Computed values

Ca3NSb (Pm-3m) by PBE → heat of formation -1.08 eV per atom
Ti₂NbC₂N (I4mm) by LDA → heat of formation -1.25 eV per atom
MoCoCu2 (P4mm) by LDA (remark: doubtful: it includes the strain energy of another functional's geometry) → heat of formation 0.14 eV per atom
MoAl₂ (P6/mmm) by MACE-MPA-0 (machine-learned potential) → heat of formation -0.14 eV per atom
AgCu₂Al (P3̄m1) by r2SCAN → heat of formation -0.01 eV per atom
Heusler LuPd2In (Fm-3m) by PBEsol → heat of formation -0.84 eV per atom
InB₃N₄ (P4̄3m) by LDA → heat of formation -0.52 eV per atom
RbAg₃Br₄ (Pm3̄m) by r2SCAN (remark: doubtful: it includes the strain energy of another functional's geometry) → heat of formation -0.78 eV per atom
TiWRuC (P6₃mc) by PW91 → heat of formation -0.38 eV per atom
TiTaGe₂ (P4/mmm) by LDA (remark: doubtful: it includes the strain energy of another functional's geometry) → heat of formation -0.28 eV per atom
CdPbSe₂ (P4̄m2) by r2SCAN+SOC (remark: doubtful: it includes the strain energy of another functional's geometry) → heat of formation -0.52 eV per atom
Sn₇Si (P4̄3m) by PBE → heat of formation 0.06 eV per atom
Nb₃Sb (Pm3̄n) by revPBE → heat of formation -0.28 eV per atom
AlCu (Pmma) by PBEsol → heat of formation -0.20 eV per atom; vs lab value: AlCu (C2/m): formation enthalpy = -9.8 kcal/mol (298 K)
GaAlAs₂ (R3̄m) by PET-OMAD-S (machine-learned potential) → heat of formation -0.13 eV per atom
Hf2TiSi3 (P-3m1) by PET-MAD-S 1.6 (machine-learned potential) → heat of formation -0.55 eV per atom